DFT results

Compound & Theory & W-O distance in the transition state (breaking bond) [Å] & Magnitude of the transition state's imaginary frequency (rigid slab) [cm-1] & Net Bader charge on the adsorbate in the transition state [e] & Zero-point correction to the forward barrier [eV] \\
\hline
scission of surface-bound WO(OH) into surface-bound WO and OH on W(110) & rev-vdW-DF2 & 2.95 & 191 & -1.08 & -0.01 \\